First-principles data

[r2SCAN molecular dynamics] H/Si(100)-(2×1) (1 H per dimer atom, then H → Cl at 3.4 nm⁻²), recoil ejection of Cl from the surface, topmost Cl, bonded to 1 surface Si atom, initial velocity along the outward normal, 1.18 nm² supercell, T = 0 K (remark: this method missed its lab check on differences between elements' cohesive energies): threshold recoil energy = 4.97 eV, recoil threshold energy normalised by the frozen-atom removal energy = 1.21
[r²SCAN] wurtzite GaN alloyed with Sc at 25% of the cation sites, (0001)-oriented film at 0% epitaxial strain, biaxial, one Ga36Sc12N48 special quasirandom structure, uniform switching through the hexagonal layered (h-BN-type) phase (remark: not checked against measurements): ferroelectric switching barrier = 385.6 meV per formula unit, energy of the polarization-reversed state with respect to the starting state, for a fixed dopant arrangement = 2.1 meV per formula unit
[r²SCAN] amorphous In-Ga-Zn-O (In:Ga:Zn = 5:1:6), O atom (bonded to 2 In and 1 Ga; 2.87 Å from the defect) at an O vacancy holding two H (charge +2; as one H on metal and a hydroxyl; the missing O was bonded to 1 In, 1 Ga and 1 Zn; nearest metals Zn at 1.7 Å, Ga at 2.0 Å, In at 2.8 Å, Zn at 3.3 Å and Zn at 3.3 Å) (remark: such values missed their lab check; a learned potential made the glass): ¹⁷O QCC (C_Q) = 4.41 MHz, electric field gradient asymmetry parameter = 0.37
[r²SCAN] amorphous In-Ga-Zn-O (In:Ga:Zn = 4:1:1), O atom (bonded to 3 In; 3.81 Å from the defect) at interstitial H (charge +1; as a hydroxyl; nearest metals In at 2.4 Å, In at 2.8 Å, In at 2.8 Å, In at 2.9 Å and Ga at 3.0 Å) (remark: such values missed their lab check; a learned potential made the glass): ¹⁷O QCC (C_Q) = 5.38 MHz, electric field gradient asymmetry parameter = 0.54
[r²SCAN] N segregant at the coincidence interface between Mo(110) and β-Si3N4(0001), lowest-energy interstitial position, area per solute 1.05 nm², commensurate at 15:2 surface cells, twist angle of 19.5°, in-plane strains of 3.6% and 1.5% in Si3N4 (remark: not checked against measurements; an idealized interface, with no sites tried inside the Si3N4): E_seg relative to an interstitial site in bulk Mo (negative if bound) = -2.03 eV
[r²SCAN] hcp Ru(0001) / Si-terminated fluorite CoSi2(111) junction, stacking listed from the bottom, 16:9 coincidence supercell, up to 2.1% strain, close-packed rows aligned (remark: an idealized interface): net Bader charge per unit area of the lower Ru = -2.4 e/nm², net Bader charge per unit area on the top CoSi2 = 2.4 e/nm²
[r²SCAN] Al-site Cu at the symmetric tilt grain boundary with (101) boundary plane and [010] tilt axis in θ-CuAl2, one antisite per 0.92 nm² of boundary area (remark: not checked against measurements; a lower structure of the clean boundary exists): impurity segregation energy at the most favourable site with respect to a substitutional lattice site in bulk CuAl2 (negative = exothermic) = -0.54 eV
[PBEsol (partly with r2SCAN force constants) + T-matrix and Boltzmann transport] wurtzite GaN [P63mc], Ru on Ga's site, charge +1, no free-carrier scattering, 1e20 defects/cm³, 300 K, relaxation-time approximation (remark: the same calculation in r2SCAN missed its lab check on dopants that give free carriers; the defect's scattering is probably a little low; from a small supercell, whose images affect the defect strongly): frequency at which the cumulative κL reaches 50% of its total = 2.1 THz, phonon mean free path at 50% cumulative thermal conductivity = 780 nm